Compound	Symmetry	Case	Theory	Remark	Result
gaseous ScCl2(OMe)	-	name: dichloro(methoxo)scandium	B2GP-PLYP-D3(BJ)//ωB97X-D3(BJ)	not checked against measurements	IE_v 11.00 eV; adiabatic ionization potential 10.21 eV; vertical electron affinity EA_v 0.90 eV; AEA 1.12 eV; vertical electron detachment energy of the anion 1.35 eV
amorphous 1:3:6 indium-gallium-zinc oxide	-	O atom (bonded to 1 Ga and 2 Zn; 2.92 Å from the defect) at an O vacancy holding one H (charge +1; as H on metal; the missing O was bonded to 1 Ga and 3 Zn; nearest metals Zn at 1.8 Å, Zn at 1.9 Å, Zn at 2.3 Å, Ga at 2.8 Å and Zn at 3.3 Å)	LAK on r2SCAN geometries	such values missed their lab check; a learned potential made the glass	¹⁷O quadrupole coupling C_Q (eQV_zz/h) 4.75 MHz
amorphous SiO2 film surface with an areal OH density of 4.1/nm²	-	reaction O-[C8H11O2Si]* + MoCl5 → O-MoCl4* + [C8H11O2Si]Cl at a full inhibitor layer of trimethoxy(phenyl)silane (bound by SiPh(OMe)3 + H* → SiC8H11O2* + CH4O; 2.1 per nm²), less one molecule per cell,, 1.45 nm² supercell, gas pressure 10 Pa	transition-state theory on optB88-vdW//r2SCAN+rVV10	not checked against measurements; one patch of a glass that a learned potential made; the reference layer relaxed to a lower form; the slab has a lower form; with estimated vibrations	log10 of the surface reaction rate constant relative to the adsorbed state, k in s⁻¹, T = 400 °C -5.3
freestanding (010)-oriented monoclinic HfO2 (P21/c) thin film with a thickness of 6 cation layers	-	26 Å² surface cell, each side modified by 1 × (−3 O, +2 N)	r2SCAN+rVV10	not checked against measurements	average bond length in cation layer 1 from the surface (averaged over both surfaces) 2.058 Å; average bond length in cation layer 2 from the surface (averaged over both surfaces) 2.134 Å; average bond length in cation layer 3 from the surface (averaged over both surfaces) 2.124 Å
Al–CH3 bond cleavage in adsorbed Al(CH3) to give adsorbed fragments on Ru(10-15)	-	-	optB88-vdW//rev-vdW-DF2	the same calculation in rev-vdW-DF2 missed its lab check	ETS − EIS, with the adsorbed reactant as initial state 0.20 eV
adsorbed SiCl3OH on silicon-terminated MoSi2(10-11) (hexagonal polymorph)	-	-	RPBE//rev-vdW-DF2	the same calculation in rev-vdW-DF2 missed its lab check	E_ads (negative if bound) 0.14 eV; E_form using H2O, SiH4, HCl and H2 gases as references -2.69 eV
zinc-blende GaAs	F-43m	vacancy of Ga, in its lowest form at each charge	DD-r2SCAN	-	ΔV_rel (q = -3, EF = EV) -12.4 Å³; relaxation volume in charge state -3 with the Fermi level at the conduction band minimum -67.2 Å³; dE_f/dε_∥ ((001) biaxial strain, tension positive, charge state -3, EF = E_VBM) 66 meV/%; slope of defect formation energy vs. tensile strain, uniaxial stress along [110], charge -3, Fermi level at the valence band edge 33 meV/%
bare (110) face of tungsten	-	reaction [C2H3O2]* + HfCpCl3 → Cl* + [C2H3O2]Hf(C5H5)Cl2* (HfCpCl3 = trichloro(cyclopentadienyl)hafnium) at a full inhibitor layer of acetic acid (bound by AcOH → C2H3O2* + ½ H2; 7.4 per nm²), less one molecule per cell,, 1.48 nm² supercell, gas pressure 10 Pa	transition-state theory on rev-vdW-DF2//r2SCAN+rVV10	not checked against measurements; a product has no bond to the surface, and might desorb; an unconfirmed saddle; with estimated vibrations	decadic logarithm of the reverse reaction rate constant, k in s⁻¹, at 250 °C -4.9
polar orthorhombic (Pca21) HfO2 with Gd on 12.5% of the cation sites and Ta on 12.5% of the cation sites	-	stress-free, one quasi-random Hf24Gd4Ta4O64 cell, uniform polarization reversal with the polar and spacer layers swapping roles	r2SCAN+rVV10	not checked against measurements; another path to the same state is lower	polarization switching barrier 67.5 meV per formula unit
Mo(110), with half a layer of O in threefold hollows (2×1)	-	N atom (bonded to 2 C and Hf, and to Mo of the surface; one of 2 alike) of intact adsorbed HfCp(NMe2)3, coverage 0.89 per nm²	PBEsol ΔSCF on r2SCAN+rVV10 geometries	not checked against measurements; at best metastable, as a reacted form is lower	N 1s CLS (ref.: N bonded to 2 C and Hf in HfCp(NMe2)3 gas, WF of adsorbate-free surface added) 0.28 eV
interstitial H near the interface of Al2O3 on As-terminated In0.5Ga0.5As(001)	-	1.3 Å into the In0.5Ga0.5As from interface 2, the lower As-terminated (001) face of In0.5Ga0.5As against Al2O3, bonded to 1 As at charge +1, bonded to 1 As at charge -1, Fermi level at the VBM of In0.5Ga0.5As, against H2 molecules	DFT (r2SCAN)	one site in one model; a charge may be bound only by the small cell; not checked against measurements	defect formation energy in charge state 0 0.12 eV
beta-Ga2O3	C2/m	vacancy of Ga next to interstitial H, charge -1, spin 1/2, on the Ga site with 4 O at a mean 1.84 Å, about Cs symmetry, nucleus: O with 4 Ga at 1.87 to 2.09 Å, 2.74 Å from the atom with the most spin, mean of 2 alike	hybrid DFT (HSE06)	-	isotropic ¹⁷O HFCC -4.28 MHz; anisotropic part b of the ¹⁷O hyperfine interaction (A∥ = a_iso + 2b) -4.79 MHz; e²qQ/h for ¹⁷O -2.32 MHz; asymmetry parameter of the electric-field-gradient (EFG) tensor 0.38; net spin within the atom's Voronoi cell 0.024 electrons; PAW-sphere s spin population of the atom 0.001 electrons
antiparallel-stacked HfS2 bilayer (interlayer sliding, AbC AcB → AbC BaC)	-	biaxial strain ε = -2%, site order: bottom to top, uppercase = anion	DFT (LDA)	not checked against measurements	a (constrained to the lattice constant of an identically strained monolayer) 3.493 Å; electrostatic potential step change (top − bottom, in vacuum) -194.2 mV; switchable vertical polarization in 2D (half the absolute difference in areal dipole density between the two states) 0.860 pC/m; interlayer slip barrier 10.20 meV per unit cell; barrier height per unit area along the sliding path 0.966 meV/Å^2; maximum lateral force per unit area during interlayer sliding 242 MPa
atomic O on the Si-terminated tetragonal WSi2(112) surface	-	1.2 O atoms/nm², most stable site	rev-vdW-DF2	-	lowest of the three O normal-mode frequencies in a rigid host 192 cm^-1; frequency ν of the second stiffest of the three localized O modes with the host held fixed 518 cm^-1; O vib. freq. (fixed host, max. of 3 modes) 579 cm^-1
the reaction TiCl2* → TiCl* + Cl* on Si/Ti-terminated C54-TiSi2(131) (axes a < b < c)	-	-	r2SCAN+rVV10//rev-vdW-DF2	this method puts whole depositions too far uphill	reaction energy with each species adsorbed separately 0.92 eV
aqueous cleavage of the Si-H bond of Si(SiH3)3-H (a cluster model of silicon) by acid hydrolysis with H3O⁺	-	3 additional explicit water molecules, 1 M etchant, direct pathway without adduct formation	ωB97M-V/SMD//B3LYP-D4	this method missed its lab check; the change with temperature is unreliable; probably too high, as the hydronium must stay beside the bond	free energy of activation ΔG_act (80 °C, max. rise from reactants or any prior minimum) 146.5 kJ/mol; log10 of the per-bond transition state theory rate in s⁻¹ at 80 °C in 1 M etchant -8.8; free energy of activation ΔG_act (160 °C, max. rise from reactants or any prior minimum) 159.9 kJ/mol; log10 of the per-bond transition state theory rate in s⁻¹ at 160 °C in 1 M etchant -6.3
AlF2* on Ir(111)	-	-	r2SCAN+rVV10//rev-vdW-DF2	the same calculation in rev-vdW-DF2 missed its lab check	formation energy relative to Al(s), HF(g) and H2(g) -4.50 eV
NbCl adsorbed on Si-terminated NbSi2(10-12)	-	-	rev-vdW-DF2	this method missed its lab check	formation energy relative to Nb(s), HCl(g) and H2(g) -1.93 eV
tetragonal PbTiO3	P4mm	Si on O's site, on the 1b site with 1 Ti neighbours at a mean 1.76 Å	DD-RSH-CAM	this charge state isn't settled	closest silicon–oxygen distance, charge state +6 1.67 Å; Si off-site displacement, q = +6 3.59 Å; closest silicon–titanium distance, charge state -2 2.33 Å; Si off-site displacement, q = -2 0.13 Å
bulk ZnO	P63mc	etch reaction ZnO(s) + 2 HCl(g) + TMEDA(g) → ZnCl2(TMEDA)(g) + H2O(g) (TMEDA = tetramethylethylenediamine)	RPBE//r2SCAN+rVV10	only r2SCAN+rVV10 has a lab check's verdict	overall energy of reaction per atom etched -1.87 eV
an extra K atom in borosilicate glass with four B to 15 Si	-	charge +1, mean over cells	HSE06 on r2SCAN geometries	not checked against measurements; the glass is a bond-switching model; a lower path may be missing	migration barrier over 10 Å from the lowest-energy site 0.85 eV
gaseous TaMe2	-	name: dimethyltantalum	ωB97M-V//ωB97X-D3(BJ)	-	quartet-state electronic energy with respect to the doublet state 0.21 eV
gaseous Zr(OtBu)3⁺	-	singlet, cation of: tris(tert-butoxo)zirconium	ωB97X-D3(BJ)	-	Zr Hirshfeld charge 1.11 e; Hirshfeld charge on each tert-butoxo ligand -0.04 e
wurtzite GaN co-doped with Zn (4.17% of cation sites) and Ti (4.17% of cation sites)	-	fully relaxed, single Ga44Zn2Ti2N48 SQS	DFT (r2SCAN)	not checked against measurements	kt² 1.5 %